Calculated properties

Compound & Symmetry & System & Theory & Calculated maximum gap around the Fermi energy [eV] & Calculated HOMO-LUMO gap [eV] & Cell spin magnetic moment [μB] & Maximum atom-resolved spin moment [μB] \\
\hline
Pb$_{7}$MgSe$_{8}$ & No. 2 & point defect $\mathrm{Pb_{Se}}^{0}$ (site 3 of 4), 32-atom supercell & HSEsol & 0.257 & 0.257 & 2 & 0.392 \\